{"compound": "ordered PbSe0.125Te0.875", "space_group": "C2/m", "system": "+1.6% [010] uniaxial strain", "method": "PBE", "computed bandgap [eV]": 0.67}
{"compound": "NbSe5Ta", "space_group": "Pm", "method": "RPBE", "computed bandgap [eV]": 0.00}
{"compound": "AlBiO3", "space_group": "R-3", "system": "in the TiBiO3 lattice", "method": "HSE06", "computed bandgap [eV]": 2.90}
{"compound": "Ge2S5SbSc", "space_group": "P3m1", "system": "+2% biaxial strain parallel to (0001)", "method": "LDA", "computed bandgap [eV]": 0.77}
{"compound": "AsO5Ta", "space_group": "Pnma", "method": "HSE06@PBE", "computed bandgap [eV]": 4.93}
{"compound": "CrHfN3Nb", "space_group": "I4mm", "system": "in the HfTiNbN3 lattice", "method": "PBE", "computed bandgap [eV]": 0.00}
{"compound": "Mn3Pt2W3", "space_group": "P-6m2", "system": "-1.5% biaxial strain parallel to (11-20)", "method": "PBEsol", "computed bandgap [eV]": 0.00}
{"compound": "BaHf2O6Pb", "space_group": "P4/mmm", "method": "PBE", "computed bandgap [eV]": 3.36}
{"compound": "HfGeO4", "space_group": "Cmmm", "method": "HSEsol", "computed bandgap [eV]": 3.20}
{"compound": "Mo2SSe3", "space_group": "P2/m", "system": "+1.5% shear strain between [010] and [001]", "method": "LDA", "computed bandgap [eV]": 0.74}
{"compound": "CoHf2NiSi2", "space_group": "R3m", "system": "-0.5% [0001] uniaxial strain", "method": "PBEsol", "computed bandgap [eV]": 0.00}
{"compound": "TaVN2", "space_group": "P-6", "system": "at 6 GPa", "method": "LDA", "computed bandgap [eV]": 0.00}